* Sr₄ZrN₄ (space group P1̄, no. 2): DFT-r2SCAN B_0 73 GPa
* CuAu-ordered GaAlAs2 (space group P-4m2): r2SCAN+rVV10 B_0 76 GPa
* CaPb3 (space group Pm-3m): DFT-r2SCAN B_0 43 GPa
* Sc₆Se₂S (space group P2₁/c, no. 14): DFT-r2SCAN B_0 76 GPa
* Li2MnF6 (space group P42/mnm): r2SCAN+U B_0 59 GPa
* Mg3VO4 (space group Pm-3m): r2SCAN+U B_0 172 GPa
* inverse perovskite Ti₃InN: DFT-r2SCAN B_0 154 GPa
* MgRh₂ (space group Pnma, no. 62): r2SCAN+rVV10 B_0 169 GPa
* Pd5GaBi (space group P4/mmm): DFT-r2SCAN B_0 145 GPa
* Cd₄ZnTe₅ (space group I4̄, no. 82): r2SCAN+rVV10 B_0 44 GPa
* MgSnP₂ (space group I4̄2d, no. 122): r2SCAN+rVV10 B_0 64 GPa
* Ru₃Rh₇ (space group C2/m, no. 12): DFT-r2SCAN B_0 298 GPa
* Ag₈Au₃ (space group C2/m, no. 12): DFT-r2SCAN B_0 116 GPa
* HgTeO4 (space group C2/c): DFT-r2SCAN B_0 40 GPa
* Th₄SbTe₃ (space group P4/mmm, no. 123): r2SCAN+rVV10 B_0 90 GPa
* Cd5OS4 (space group I-4): r2SCAN+rVV10 B_0 70 GPa
* Cu3Au7 (space group C2/m): DFT-r2SCAN B_0 156 GPa
* ScNbNi₂Sn₂ (space group R3m, no. 160): r2SCAN+rVV10 B_0 133 GPa
* Bi₂Cu₅B₄O₁₄ (space group P1̄, no. 2): r2SCAN+U B_0 67 GPa
* Ca₂TaMoO₆ (space group P2₁/m, no. 11): r2SCAN+U B_0 172 GPa
* Li₂NiO₃ (space group C2/m, no. 12): r2SCAN+U B_0 134 GPa
* Ru₂CuAl₃ (space group P3̄m1, no. 164): DFT-r2SCAN B_0 193 GPa
* La₂PtGa (space group Amm2, no. 38): DFT-r2SCAN B_0 67 GPa
* TaVC (space group P3m1, no. 156): DFT-r2SCAN B_0 250 GPa
* Sc₂Cu₅Ga₃ (space group Cmc2₁, no. 36): DFT-r2SCAN B_0 115 GPa
* MgSn₂Bi₂ (space group Cmc2₁, no. 36): DFT-r2SCAN B_0 31 GPa
* Tb₇Cu₃Te₁₂ (space group P1, no. 1): r2SCAN+rVV10 B_0 42 GPa
* W3Se5S (space group C2/m): r2SCAN+rVV10 B_0 53 GPa
* Pt₂Sc₂O₇ (space group Fd3̄m, no. 227): DFT-r2SCAN B_0 226 GPa
* NiRh2 (space group Immm): DFT-r2SCAN B_0 236 GPa
* Sn3Ge (space group P-4m2): DFT-r2SCAN B_0 48 GPa
* Fe5Co4Ge (space group R-3m): DFT-r2SCAN B_0 208 GPa